Computed values

Q: What does BEEF-vdW give for orthorhombic Ga2AlAs2Sb (Imm2, No. 44)?
A: The volume is 26.1 Å³/atom.

Q: What does PBEsol give for monoclinic InPd2SnBi (C2/m, No. 12)?
A: The density of states within about 0.4 eV of the Fermi level is 0.414 states/eV per atom, the shear modulus (Hill average) is 25.26 GPa, the Young's modulus (Hill average) is 69.33 GPa, the Poisson's ratio (Hill average) is 0.372, the longitudinal speed of sound in a polycrystal is 3.549 km/s and the transverse speed of sound in a polycrystal is 1.601 km/s.

Q: What does PET-OMat-S (machine-learned potential) give for the (100) facet of monoclinic Au2Ag12In5 (C2/m, No. 12) (13.1 Å film)?
A: The surface energy is 0.54 J/m2.

Q: What does SCAN+rVV10 give for Pt substituting for Pd in SrMgPdSi2 (I-4m2) (1 in 5) (remark: doubtful: it includes the strain energy of another functional's geometry)?
A: The substitution energy is -0.68 eV.

Q: What does MACE-MPA-0+D3(BJ) (machine-learned potential) give for orthorhombic BiGaO3 (Pmc2_1, No. 26)?
A: The volume is 13.2 Å³/atom.

Task: estimate the r²SCAN+D3(BJ) result for a free-standing 2D crystal of rhombohedral Hf3S2SeTe3 (R3, No. 146) (2 layers).
Answer: electron affinity 4.69 eV

Task: estimate the HSE06 result for the (11-20) surface of B3P2As (P3m1) (4.9 Å film).
Answer: calculated band gap 0.00 eV

Task: estimate the PBEsol result for the (11-20) facet of trigonal Ba2NH (P-3m1, No. 164) (7.7 Å film).
Answer: calculated band gap 0.53 eV

Task: estimate the SCAN+rVV10 result for the (010) surface of CrSi2 (Fddd) (9.5 Å film) (remark: doubtful).
Answer: work function 4.70 eV
As measured, CrSi2 (C40, P6222) has a work function of 3.9 eV.

Task: estimate the HSE06 result for the neutral point defect V(Si) (next to 4 Ge) in tetragonal SnSi4CGe4 (I-4m2, No. 119) (50-atom cell, from the pure elements) (remark: doubtful: it includes the strain energy of another functional's geometry).
Answer: defect formation energy -0.11 eV

Q: What does LDA give for the (100) facet of orthorhombic Ag3In (Pmmn, No. 59) (7.1 Å film)?
A: The work function is 4.79 eV.

Q: What does r2SCAN give for the neutral point defect N(i) in monoclinic PtPd5 (C2/m, No. 12) (36-atom cell)?
A: The largest shift of a host atom is 0.253 Å.

Q: What does PBEsol give for the neutral point defect V(Bi) (site 3 of 3) in monoclinic LaBi3Fe4O12 (Pm, No. 6) (40-atom cell) (remark: doubtful: the moment doesn't fit the electron count, so bands are partly filled on this k-mesh)?
A: The density of states within about 0.4 eV of the Fermi level is 0.499 states/eV per atom, the spin polarisation near the Fermi level is -52.64 %, the net spin moment of the cell is 25.41 μB and the largest spin moment on one atom is 2.682 μB.

Q: What does HSE06 give for the neutral point defect Ba(Bi) in hexagonal BaAu3Bi3 (P6_3/m, No. 176) (28-atom cell, from the pure elements) (remark: doubtful: it includes the strain energy of another functional's geometry)?
A: The defect formation energy is -1.78 eV.

Task: estimate the PBEsol result for I substituting for S (next to 2 Cu and 2 Zr) in a sheet of Cu2ZrS3 (1 in 18) (remark: doubtful).
Answer: work function 4.62 eV

Task: estimate the PET-OMat-S (machine-learned potential) result for tetragonal Mg5Pb3S4Se2Te2 (I4mm, No. 107).
Answer: highest zone-centre vibration of the computed cell 269.7 cm⁻¹

Task: estimate the r2SCAN result for tetragonal YbCu2Si2 (I4/mmm, No. 139).
Answer: energy of formation -0.54 eV/atom

Task: estimate the PBEsol result for the (101) facet of tetragonal ZrNb4Mn5 (P4/mmm, No. 123) (9.0 Å film).
Answer: surface energy 2.95 J/m2

Q: What does HSE06 give for the point defect Sr(Mn) in cubic perovskite CsMnCl3 (1 in 8)?
A: The substitution energy is -2.87 eV.

Task: estimate the PBEsol result for the (110) surface of CrTiZrN3 (I4mm) (4.3 Å film).
Answer: net moment 0.27 μB/atom

Task: estimate the r2SCAN result for a free-standing 2D crystal of monoclinic Nb2Mo3Se10 (Cm, No. 8) (1 layer).
Answer: ionization energy 5.66 eV

Q: What does HSE06 give for the (001) facet of cubic CrSbSe (P2_13, No. 198) (6.3 Å film)?
A: The electron affinity is 4.90 eV.

Task: estimate the r2SCAN result for the point defect P(O) in delafossite CuInO2 (1 in 14).
Answer: net spin moment of the cell 1 μB and largest spin moment on one atom 0.117 μB

Q: What does r2SCAN give for trigonal HfNb2VN4 (P3m1, No. 156)?
A: The density of states within about 0.2 eV of the Fermi level is 0.231 states/eV per atom.

Task: estimate the r2SCAN result for Te substituting for S in famatinite Cu3SbS4 (I-42m) (1 in 16).
Answer: lattice constant a 5.417 Å, lattice constant c 10.83 Å, mean distance from the doped site to its 4 nearest neighbours 2.592 Å and change in volume per atom 2.531 %

Task: estimate the HISS+SOC result for the neutral point defect Cu(Al) (14-fold site) in orthorhombic IrCuAl2 (Cmme, No. 67) (32-atom cell).
Answer: density of states within about 0.4 eV of the Fermi level 0.136 states/eV per atom

Q: What does HSE06 give for the point defect Ge(Al) in monoclinic Sr3Al2Si2 (C2/m, No. 12) (1 in 10)?
A: The substitution energy is -0.25 eV.

Q: What does HSE06 give for the neutral point defect Mg(Sn) (site 1 of 2) in monoclinic MgSn2HgSe4 (P2/m, No. 10) (32-atom cell, from the pure elements) (remark: doubtful: it includes the strain energy of another functional's geometry)?
A: The defect formation energy is -1.97 eV.

Q: What does vdW-DF2 give for tetragonal Li4SSe (P4/mmm, No. 123)?
A: The hole mass (harmonic mean over directions) is 0.714 m_e.

Task: estimate the HSE06 result for TiNb2Ge6 (C222) (remark: doubtful: it includes the strain energy of another functional's geometry).
Answer: energy of formation -0.43 eV/atom

Task: estimate the r²SCAN+rVV10 result for tetragonal NiGa5 (I4/mcm, No. 140) (remark: doubtful).
Answer: density of states within about 0.4 eV of the Fermi level 0.228 states/eV per atom

Q: What does BLYP give for a neutral P vacancy (next to 1 Al and 3 In) in InAl3P3As (R3m) (32-atom cell)?
A: The calculated widest gap near the Fermi level is 0.536 eV and the calculated gap between filled and empty levels is 0.000 eV.